Computed values

According to HSE06 hybrid DFT, Ta on Al's site in alpha-Al2O3 (R-3c) (charge 0, spin 1, about C3 symmetry, nucleus: Ta with 6 O at 2.04 to 2.12 Å, part of the defect and with the most spin) (remark: transition-metal guests' couplings missed their lab check; the orbital term is left out, and may be large; the isotropic part lacks core polarization; in a test radical the isotropic part was over 25% off the all-electron value) has an anisotropic hf constant b(¹⁸¹Ta) (defined by A∥ = a + 2b) of -31.7 MHz.